Computed values

| formula | space group | system | functional | remark | result |
|---|---|---|---|---|---|
| PtPb2 | I4/mcm | r2SCAN structure | HSE06 + Boltzmann transport with a constant mean free path | the same calculation in r2SCAN missed its lab check; the mean Hall coefficient's sign depends on the scattering that is assumed | ordinary weak-field Hall coefficient at 295 K (negative if electron-like) (field along a) -0.236 ×10⁻¹⁰ m³/C; ordinary weak-field Hall coefficient at 295 K (negative if electron-like) (field along c) -0.411 ×10⁻¹⁰ m³/C; ordinary weak-field Hall coefficient at 295 K (negative if electron-like) (averaged over directions) -0.295 ×10⁻¹⁰ m³/C |
| polycrystalline bcc Mo interconnect line with a 1 nm nonconducting liner | - | trench twice as deep as wide, 295 K, diffuse walls, grains as long as the conductor is wide | r²SCAN + a Boltzmann-Landauer line model | not checked against measurements; some of the line model's inputs missed their lab checks; the grain boundaries' resistance may not be converged | resistance per length (8 nm wide trench) 3110 Ω/μm; resistance per length (10 nm wide trench) 1470 Ω/μm; resistance per length (15 nm wide trench) 421 Ω/μm; resistance per length (20 nm wide trench) 184 Ω/μm; resistance per length (50 nm wide trench) 17.1 Ω/μm; resistance per length (12 nm wide trench) 826 Ω/μm |
| orthorhombic (Pca2_1) Hf$_{0.5}$Zr$_{0.5}$O$_{2}$(111) ferroelectric capacitor with Ru(0001) electrodes at zero bias | - | 6 cation planes thick, ordered alloy, hcp Ru strained to fit the film, abrupt single-domain model, polarization counted from cubic fluorite, with 1/4 O removed for each outermost cation at its top interface, polarized away from the top interface, at the interface that the polarization points away from | r²SCAN+rVV10 | not checked against measurements | areal density of contacts from the film's O to the electrode's Ru 8.8 per nm²; shortest length of contacts from the film's O to the electrode's Ru 2.06 Å; mean length of contacts from the film's O to the electrode's Ru 2.20 Å; areal density of contacts from the film's Zr to the electrode's Ru 17.7 per nm²; shortest length of contacts from the film's Zr to the electrode's Ru 2.86 Å; mean length of contacts from the film's Zr to the electrode's Ru 3.32 Å |
| gaseous SiH2(AsH3) | - | name: (arsine)dihydridosilicon | ωB97M-V//ωB97X-D3(BJ) | - | change in the cation's energy on relaxing from the neutral's geometry (the cation is rearranged) -1.00 eV |
| hydroxylated m-HfO$_{2}$(-111) slab with 2.3 singly coordinated and 2.3 bridge-bonded OH groups per nm² of surface | - | C atom (in C7H9Ru; bonded to 2 H and 2 C) of the adsorbed product of the step O-H* + Ru(EtCp)(dmpd) → O-Ru(EtCp)* + Hdmpd (dmpd = 2,4-dimethylpentadienyl), coverage 0.76 per nm² | PBEsol ΔSCF on r²SCAN+rVV10 geometries | not checked against measurements; the product may have lower forms | core-level C 1s binding-energy shift (relative to C bonded to 2 H and 2 C in gaseous Ru(EtCp)(dmpd)) -0.27 eV |
| H$_{3}$O⁺-mediated In–N bond hydrolysis in In(OH)F(H$_{2}$O)–NHIn(OH)$_{2}$(H$_{2}$O) (InN cluster model) in aqueous solution | - | 3 further explicit waters, etchant at 1 mol/L, hydrolysis | PBE0-D3(BJ)/SMD//B3LYP-D4 | this method missed its lab check; the change with temperature is unreliable; the metal has fewer neighbors than in many solids, so may react far more easily than its film; the metal may hold too few waters; ωB97M-V's barriers on metals are below measured ones; forms with a further bridge, which can be much lower, were left out | log10 of the Eyring rate per bond in s⁻¹ (80 °C, 1 mol/L of etchant) 2.6; log10 of the Eyring rate per bond in s⁻¹ (160 °C, 1 mol/L of etchant) 4.4 |
| a-InGaZnO (In:Ga:Zn = 5:1:3) | - | O atom (of a hydroxyl; neighbours Zn at 1.91 Å (which has 4 O), Zn at 1.97 Å (4 O), Zn at 2.12 Å (5 O); H at 1.007 Å; 1.01 Å from the defect) at interstitial H (charge -1; as a hydroxyl; nearest metals Zn at 2.5 Å, Zn at 2.6 Å, Zn at 2.6 Å, In at 2.9 Å and In at 2.9 Å) | HSE06 ΔSCF on r²SCAN geometries | a learned potential made the glass; metals trap two of the electrons, and in HSE06 such forms are almost never as stable as charge +1; includes a lasting rearrangement of the glass; without the cell's charged background, about 0.2 eV higher per unit of positive charge | core-level O 1s binding-energy shift (relative to its element's mean in the defect-free film) 0.90 eV |
| low-density a-InGaZnO$_{4}$ model with ρ = 4.75 g·cm⁻³ | - | Ga atom (bonded to 4 O; 2.45 Å from the defect) at interstitial H (charge +1; as a hydroxyl; nearest metals Ga at 2.4 Å, In at 2.7 Å, Ga at 3.3 Å, Zn at 3.5 Å and Ga at 3.7 Å) | r²SCAN | such values missed their lab check; a learned potential made the glass | quadrupole coupling C_Q of ⁷¹Ga 10.5 MHz; field-gradient asymmetry η 0.81 |
| amorphous WO$_{3}$ with 4.1 OH/nm² (model of the native oxide on W) | - | (benzene)(1,3-cyclohexadiene)ruthenium adsorbed, 1.46 nm² cell, gas at 10 Pa | transition-state theory on HSE06-D3(BJ)//r²SCAN+rVV10 | not checked against measurements; one patch of a glass that a learned potential made | log10 of the equilibrium fractional coverage by the intact molecule, ignoring reactions (250 °C) -6.4 |
| gas-phase reaction Ru(CH2CHCHCH2)(CO)3 → Ru(CH2CHCHCH2)(CO)2 + CO | - | - | a collision-limit estimate on PBE0-D3(BJ) with Lindemann falloff | not checked against measurements | log10 of an upper bound on the rate constant in s⁻¹ (300 °C, in 100 Pa of N2) 2.2 |
| In$_{2}$O$_{3}$(111) (bixbyite, fluorinated, F coverage 10.1 nm⁻²) | - | surface In atom (bonded to 4 F and 3 O; 2.1 Å below the surface's top heavy atom) | r²SCAN ΔSCF on r²SCAN+rVV10 geometries | its lab check passed, but had no case like this; one of several forms of this termination; its calibration, in a metal, may not carry over | core-level In 3d5/2 binding energy (from the vacuum level, calibrated to one measured line) 451.57 eV |
| gas-phase reaction Ru(tmm)(CO)2 + SiH(OSiH3)3 → RuH(Si(OSiH3)3)(tmm)(CO)2 | - | second reactant: a molecular model of a hydride; surface modeled: silica; tmm: trimethylenemethane | PBE0-D3(BJ)//ωB97X-D3(BJ) | not checked against measurements; a species has a lower, rearranged form; the bond is only partly broken in the product | reaction enthalpy at 298 K -129.4 kJ/mol |
| a-Si$_{3}$N$_{4}$ surface bearing 4.3 NH$_{2}$ groups and 4.3 NH groups per nm² | - | reaction [C8H17O3P]H* + RuO4 → [C8H17O3P]ORuO2(OH)* at a full inhibitor layer of octylphosphonic acid (bound by OctPO3H2 + NH2* → PC8H18O3* + NH3; 4.3 per nm²), 1.16 nm² cell | HSE06-D3(BJ)//r²SCAN+rVV10 | not checked against measurements; its edge-sharing tetrahedra may be unusually reactive; its electronic state is in doubt; one patch of a glass that a learned potential made; the slab has a lower form | transition-state energy (relative to the separated reactants) 0.50 eV; activation barrier (from the adsorbed state) 0.89 eV |
| N DB with two Si back bonds near the Si$_{3}$N$_{4}$/GaN interfaces on the polar faces | - | 1.8 Å into the amorphous Si3N4 from interface 2, the N face, (000-1), of GaN against Si3N4, total charge 0, reaction: among the atoms of N• + H2, a step that breaks N-H and N-H and forms N-H | r²SCAN+rVV10 | one path at one site in one model; a more direct path may be much lower; more than one step, with one saddle converged; not checked against measurements | energy of the transition state relative to the neutral dangling bond alone and H2 in the gas 0.00 eV |
| SiH$_{2}$I$_{2}$ + CH$_{3}$ → SiH$_{2}$I + CH$_{3}$I (abstraction, gas phase) | - | - | ωB97X-D3(BJ) | - | C-I distance (new bond in the second product) 2.12 Å; C-I Mayer bond order (new bond in the second product) 1.05; Hirshfeld charge on the C in the second product -0.12 e |
| carbon | Fd-3m | substitutional Al, charge +1, spin 1, about C3v symmetry, nucleus: C with 4 C at 1.54 to 1.56 Å, 2.53 Å from the atom with the most spin, mean of 3 alike | DD-PBE0 on HSE06 geometries | probably depends on the cell's size | isotropic ¹³C hyperfine coupling a 0.79 MHz; axial ¹³C hyperfine coupling b (A∥ = a + 2b) 0.65 MHz; net spin on the atom (in its Voronoi cell) 0.009 electrons |
| SiH3(NMe2) adsorbed on W(110), with half a layer of O in threefold hollows (2×1) | - | coverage 0.88 per nm², intact | vdW-DF2 | partly dissociated, with a bond stretched by over 18%; at best metastable, as a reacted form is lower in r2SCAN+rVV10 | shortest bond from adsorbate Si to surface W 2.64 Å |
| cobalt metal | P6$_{3}$/mmc | brittle cleavage along a (0001) sheet of Nb solutes occupying Co lattice sites, 4.78 Nb per nm² or 1 per 4 primitive cells of the plane, neutral cell, cut between atomic planes 1.98 Å apart, with Nb on the relaxed surface after cleaving | PBEsol | - | Bader charge of Nb 0.90 e; shortest Nb-Co distance 2.474 Å; height of Nb above the outermost host atom 0.28 Å; magnetic moment of Nb 0.48 μB |
| gaseous Pd(acac)2 | - | name: bis(acetylacetonato)palladium | ωB97X-D3(BJ) | - | Hirshfeld charge on the Pd atom 0.66 e; Hirshfeld charge on each acetylacetonato ligand -0.33 e |
| neutral Cu atom interacting with a neutral Ru atom in vacuum | - | lowest electronic state found | scalar-relativistic r²SCAN | - | highest occupied orbital energy (2.2 Å apart) -4.06 eV |
| ordered Si$_{0.5}$Ge$_{0.5}$ | F-43m | primary knock-on germanium atom, bonded to 4 Si, 144-atom cell at 0 K, kicked along [1 0.08 0.09], 55° from pointing at a bonded neighbour, on a line that passes 1.4 Å from the Si atom 4.4 Å ahead, one trajectory after a recoil of 20.6 eV | r²SCAN molecular dynamics | - | kinetic energy of the struck atom (at 5.9 fs) 19.50 eV; kinetic energy of the struck atom (at 9.05 fs) 18.27 eV; kinetic energy of the struck atom (at 12.31 fs) 16.88 eV; kinetic energy of the struck atom (at 17.45 fs) 15.00 eV; kinetic energy of the struck atom (at 26.65 fs) 12.98 eV; kinetic energy of the struck atom (at 40.46 fs) 11.08 eV |
| Ta$_{4}$N$_{3}$ | I4/mmm | Al dopant on a Ta site, an ordered alloy, the lowest of the inequivalent sites, rich limits set by the pure elements or spontaneous vacancies, ignoring other compounds | optB86b-vdW on r²SCAN geometries | not checked against measurements | solution energy (Ta-rich, Al from bulk Al) 0.58 eV; solution energy (N-rich, Al from bulk Al) -0.21 eV |
| surface reaction chain-C6(ads) → CCCCC(ads) + C(ads) on the Si-terminated (10-12) surface of TaSi$_{2}$ | - | chain-C6: a chain of bare carbon atoms | optB88-vdW//rev-vdW-DF2 | not checked against measurements; the surface itself rearranges | reaction energy (each species adsorbed separately) 0.89 eV |
| H adlayer on the Ru(0001) surface | - | 1.02 nm² cell | rev-vdW-DF2 | - | work function (23.6 per nm²) 4.85 eV; mean Bader charge per adsorbate (23.6 per nm²) -0.13 e |
| otherwise H-covered GaN(0001) | - | reaction CH3* + H* → CH2* + H2(g) (elimination from an adsorbed fragment; the group's H leaves with the other site's H) at two neighbouring top atoms (Ga-CH3 and Ga-H), H on three top atoms in four, 1.05 nm² cell | ωB97M-V//r²SCAN+rVV10 | not checked against measurements | reaction energy (to the separated products) 2.07 eV; reaction energy (to the separated products, at the best site found) 1.94 eV; reaction energy (to the adsorbed products, before desorption) 1.91 eV; desorption energy of the gaseous product 0.15 eV |
| a-InGaZnO (In:Ga:Zn = 1:3:6) | - | Ga atom (bonded to 4 O at 1.82 to 1.91 Å), defect-free, quenched sample 1 | LAK on r²SCAN geometries | such values missed their lab check; a learned potential made the glass | quadrupole coupling C_Q of ⁷¹Ga 11.8 MHz |
| α-cristobalite SiO2(101) with 4.9 single silanols per nm² | - | reaction O-Si(nPr)(OMe)2* + H2O → O-Si(OH)(OMe)2* + C3H8 (co-reactant's ligand exchange; following O-H* + Si(nPr)(OMe)3 → O-Si(nPr)(OMe)2* + MeOH; the grafted Si is bonded to one O of the surface), 1.63 nm² cell | transition-state theory on rev-vdW-DF2//r²SCAN+rVV10 | r2SCAN+rVV10 missed its lab check on barriers; a higher saddle may lie on the way | log10 of the rate of crossing the barrier in s⁻¹ (from the gas at 1 Torr, per free site, 100 °C) -20.5; log10 of the rate of crossing the barrier in s⁻¹ (from the gas at 1 Torr, per free site, 200 °C) -15.8; log10 of the rate of crossing the barrier in s⁻¹ (from the gas at 1 Torr, per free site, 300 °C) -12.7; log10 of the rate of crossing the barrier in s⁻¹ (from the gas at 1 Torr, per free site, 400 °C) -10.5; log10 of the rate constant of crossing the barrier in s⁻¹ (from the adsorbed state, 100 °C) -16.6; log10 of the rate constant of crossing the barrier in s⁻¹ (from the adsorbed state, 200 °C) -10.5 |
| gas-phase reaction IrCp(cod) → Ir(cod) + Cp | - | cod: 1,5-cyclooctadiene | ωB97M(2)//PBE0-D3(BJ) | not checked against measurements | bond dissociation enthalpy at 298 K 515.7 kJ/mol |
| dissociative electron attachment to gas-phase CO(OH)$_{2}$ producing HOCO⁻ and OH | - | parent molecule: carbonic acid | B2GP-PLYP-D3(BJ)//ωB97X-D3(BJ) | not checked against measurements | thermochemical threshold energy at 0 K 3.31 eV |
| Ti(NH$_{3}$)Cl$_{2}$* → Ti(HCl)(NH$_{2}$)Cl* on N/Ti-terminated TiN(100) | - | - | optB88-vdW//rev-vdW-DF2 | this method puts whole depositions too far uphill | reaction energy (each species adsorbed separately) 1.56 eV |
| gaseous tris(trimethylsilyl)antimony (Sb(SiMe3)3) | - | Si atom (bonded to 3 C and Sb; one of 3 alike), isolated molecule | RPBE ΔSCF on r²SCAN+rVV10 geometries | its lab check passed, but lacked some of these elements | core-level Si 2p3/2 binding energy (from the vacuum level, calibrated to one measured line) 105.26 eV; core-level Si 2p3/2 binding-energy shift (relative to Si bonded to 4 H in gaseous SiH4) -1.84 eV |
| corundum (aluminium oxide) | - | oxygen divacancy, in its lowest form at each charge | DD-r²SCAN | the supercell may bias an open shell's anisotropy; not checked against measurements | slope of the formation energy with tensile biaxial strain in the (001) plane (charge +1, Fermi level at the valence band top) 97 meV/%; slope of the formation energy with tensile strain under uniaxial stress along [100] (charge +1, Fermi level at the valence band top, minimum over orientations) 24 meV/%; slope of the formation energy with tensile strain under uniaxial stress along [100] (charge +1, Fermi level at the valence band top, maximum over orientations) 54 meV/% |